Task: estimate the hybrid DFT (HSE06) result for yttrium scandium gallium oxide (YSc5Ga6O18) (P3).
Answer: YGaO3–ScGaO3 mixing energy (P63cm endmembers as reference) 2.529 meV/atom